NaSO<sub>2</sub> (P2/c)
functional: DFT-r2SCAN
shortest S–O distance: 1.51 angstrom
shortest Na–O distance: 2.33 angstrom

ZnTiS3O12 (No. 161)
functional: DFT-r2SCAN
ratio of bulk to shear moduli (K/G): 2.06
compressional wave velocity: 6.26 km s⁻¹
transverse speed of sound: 3.40 km s⁻¹
average acoustic velocity: 3.79 km s⁻¹
θ<sub>D</sub>: 474 K
theoretical minimum κ<sub>L</sub>: 1.3 W/m·K

Ag2HfF6 (P21/c)
functional: DFT-r2SCAN
electron mass in a direction 6° away from the perpendicular to the b–c plane: 0.56 m_e
m<sub>e</sub>*[010]: 0.60 m_e
electron effective mass along a direction 6° from [001]: 0.63 m_e

AuCuRb<sub>2</sub>Br<sub>2</sub>Cl<sub>4</sub> (I4/mmm)
functional: DFT-HSE06
calculated band gap: 0.58 eV

Tm-Os compound Tm<sub>3</sub>Os (Pnma)
functional: DFT-r2SCAN
optical dielectric constant (real part, 633 nm): 3.8
Im(ε) at 633 nm: 20

NbBi2 (C2/m)
functional: r2SCAN+rVV10
electric field gradient V<sub>zz</sub> at Nb: -7.58 ×10²¹ V/m²
asymmetry parameter η of the Nb EFG tensor: 0.18
magnitude of C<sub>Q</sub>(Nb): 58.7 MHz
highest Nb NQR frequency: 9.75 MHz

BaPt(CN)<sub>4</sub>·4H<sub>2</sub>O (C2/c)
functional: r2SCAN+rVV10 shifted to the HSE06 gap
direct optical absorption onset E<sub>onset</sub> at 10 μm⁻¹: 2.04 eV
maximum theoretical PV efficiency for a 0.5-micrometer-thick absorber (direct absorption only): 21.1 %

La-Ir-Al compound LaIr<sub>2</sub>Al<sub>9</sub> (I4<sub>1</sub>/amd)
functional: DFT-r2SCAN
unscreened free-carrier plasma energy ħω_p: 2.56 eV
minimum Drude plasma frequency over polarization directions: 1.93 eV
lowest plasmon energy: 16.47 eV
α<sub>s</sub> (opaque sample): 39 %
luminous transmittance T<sub>lum</sub> for a 10 nm thin film: 18 %
hyperbolic bandwidth: 0.00 eV